| Crystal | Space group | Functional | Result | measured |
|---|---|---|---|---|
| K2CaZr(C2O4)4·8H2O | I-4 | r2SCAN and r2SCAN+rVV10 | largest Pockels coefficient 0.65 pm/V; largest n3r 2.41 pm/V; largest n3r over the permittivity along the field 0.48 pm/V | - |
| α-BiB3O6 | - | r2SCAN | largest Pockels coefficient 5.40 pm/V; largest n3r 34.0 pm/V; largest n3r over the permittivity along the field 4.31 pm/V | - |
| Bi12SiO20 | I23 | r2SCAN | largest Pockels coefficient 3.89 pm/V; largest n3r 52.2 pm/V; largest n3r over the permittivity along the field 1.25 pm/V; refractive index 2.376 | refractive index 2.53 (at 633 nm) |
| Nb2FeNiSn2 | I-42d | r2SCAN | largest Pockels coefficient 2.78 pm/V; largest n3r 331 pm/V; largest n3r over the permittivity along the field 8.57 pm/V | - |
| ZrRuTe | F-43m | r2SCAN | largest Pockels coefficient 1.09 pm/V; largest n3r 68.1 pm/V; largest n3r over the permittivity along the field 2.62 pm/V; refractive index 3.963 | - |
| KYP4O12 | P2_1 | r2SCAN | largest Pockels coefficient 0.92 pm/V; largest n3r 3.80 pm/V; largest n3r over the permittivity along the field 0.58 pm/V | - |
| SrLaAlO4 | I4mm | r2SCAN | largest Pockels coefficient 4.26 pm/V; largest n3r 34.8 pm/V; largest n3r over the permittivity along the field 1.91 pm/V | - |
| Ag2ScInS4 | I-4 | r2SCAN | largest Pockels coefficient 6.81 pm/V; largest n3r 100 pm/V; largest n3r over the permittivity along the field 11.0 pm/V | - |
| Ba2Si5N8 | Pmn2_1 | r2SCAN | largest Pockels coefficient 0.66 pm/V; largest n3r 6.65 pm/V; largest n3r over the permittivity along the field 0.55 pm/V | - |
| stillwellite-type BaBAsO5 | - | r2SCAN | largest Pockels coefficient 0.83 pm/V; largest n3r 4.20 pm/V; largest n3r over the permittivity along the field 0.48 pm/V | - |
| Bi2GeO5 | Cm | r2SCAN | largest Pockels coefficient 8.69 pm/V; largest n3r 87.6 pm/V; largest n3r over the permittivity along the field 7.03 pm/V | - |
| ZrS2 | P6_3mc | r2SCAN and r2SCAN+rVV10 | largest Pockels coefficient 1.57 pm/V; largest n3r 22.8 pm/V; largest n3r over the permittivity along the field 2.99 pm/V | - |